First-principles data

Au1 Cs2 P1 (space group #63) by r2SCAN -> volume per atom 35.3 Å³ per atom
CsTe4 (space group P21/c) by HSE06 -> theoretical width of the largest electronic gap close to E_F 1.103 eV, theoretical energy gap between occupied and unoccupied states 1.103 eV
Pd2 Sn1 (space group #62) by WC -> N(E) within ~0.4 eV of E_F 0.347 states/eV per atom
(11-20) Ag1 Al6 Cu1 Ni2 surface (space group #156), d_slab = 8.2 Å by HSE06 -> E_vac − E_F 4.62 eV
CoCu5Al (space group R3m) by MACE-MPA-0 (machine-learned potential) (remark: without LO-TO splitting) -> highest phonon wavenumber at q = 0 (without LO–TO splitting) 297 cm^-1
Cl2 Ge1 Y2 (space group #164) by r²SCAN+D3(BJ) -> volume per atom 26.2 Å³ per atom
Ge1 I6 Mn2 (space group #162) by rVV10 (remark: not the ground state) -> E_form -0.72 eV/atom
(110) Cu2 La1 Ni1 surface (space group #2), d_slab = 12.1 Å by HSEsol -> theoretical bandgap 0.00 eV
Au1 H3 K1 (space group #139), Rb incorporated on the K sublattice, 1 in every 8 substituted by AM05 -> theoretical width of the largest electronic gap close to E_F 1.779 eV, theoretical energy gap between occupied and unoccupied states 1.779 eV
Ac1 I1 Tl1, neutral Tl on the I site in a sheet, cell size N_atoms = 24 by BEEF-vdW (remark: doubtful: differences from other cells or methods may come from unequal k-meshes, smearings or other settings) -> maximum site-projected spin moment 0.304 μB
ordered Ba0.75Ca0.25Se (space group #65) by HSE06 -> theoretical width of the largest electronic gap close to E_F 2.763 eV, theoretical energy gap between occupied and unoccupied states 2.763 eV
(110) C2 Hf2 N3 Zr3 surface (space group #139), d_slab = 6.9 Å by PBEsol -> surface formation energy 1.73 J/m^2